DFT results

Compound	Space group	System	Functional	Remark	Result
AuSnSb	P213	-	PET-MAD-S 1.6 (machine-learned potential)	without LO-TO splitting	ω_max(Γ) 160 1/cm
C13H6F3I2N	No. 19	-	mTASK	-	theoretical direct band gap 3.245 eV
KCu2AsO4	I222	-	DFT-PBEsol	-	atomic volume 13.8 Å³/atom
Ga4Al4Se7S	No. 156	(0001) plane strained biaxially by +4.5%, remaining dimensions unchanged	PET-MAD-S 1.6+D3(BJ) (machine-learned potential)	-	ΔE vs. the undeformed cell 35.30 meV atom⁻¹; mean in-plane stress (negative in compression) 4.725 GPa